NbWMo, (010) surface slab, film thickness ~9 Å, plane indexed on the ordered lattice; r2SCAN+rVV10; DOS within ~0.2 eV of EF: 0.794 states/eV per atom
Pt3Hg (space group Pm-3m, No. 221), (111) surface, thickness t = 4.6 Å; WC; DOS within ~0.2 eV of EF: 1.330 states/eV per atom
TaNbAsP (space group Imm2, No. 44); DFT (PBE); DOS within ~0.2 eV of EF: 0.159 states/eV per atom
HfRuTiN3 (space group Imm2, No. 44), (010) surface, thickness t = 6.2 Å; DFT (PBEsol); DOS within ~0.2 eV of EF: 0.149 states/eV per atom
Ni2GeSi (space group Pmc21); revPBE; DOS within ~0.2 eV of EF: 0.281 states/eV per atom
LaRu2Si2 (space group I4/mmm, No. 139), (100) surface, thickness t = 4.2 Å; BLYP; DOS within ~0.2 eV of EF: 0.781 states/eV per atom
W2MoGeSi5 (space group Cm), (010) surface, 9.2 Å film; WC; DOS within ~0.2 eV of EF: 0.563 states/eV per atom
Fe3Ge (space group P63/mmc), (0001) surface, 6.1 Å film; DFT-LDA; DOS within ~0.2 eV of EF: 1.151 states/eV per atom; spin polarisation near the Fermi level: 3.55 %; largest local magnetic moment (spin contribution): 1.852 Bohr magnetons
PbGe2C (space group P-6m2), (11-20) surface, 7.9 Å film; DFT-LDA; DOS within ~0.2 eV of EF: 0.356 states/eV per atom
ThPt2Si2 (space group P4/nmm, No. 129), (100) surface, thickness t = 4.3 Å; DFT (r2SCAN); DOS within ~0.2 eV of EF: 0.705 states/eV per atom
AgInSn (space group Amm2), (010) surface, 6.9 Å film; DFT (PBE) (remark: doubtful); DOS within ~0.2 eV of EF: 0.370 states/eV per atom
ScIn3, (111) surface slab, around 13 angstroms thick, outermost indium swapped out for magnesium; DFT (PBE); DOS within ~0.2 eV of EF: 0.804 states/eV per atom